{"formula": "Zn2Si2BN5", "sg": "C2", "xc": "r2SCAN", "average volume per atom [A^3/atom]": 9.2}
{"formula": "GdCoSi", "sg": "P4/nmm", "xc": "r2SCAN", "average volume per atom [A^3/atom]": 17.5}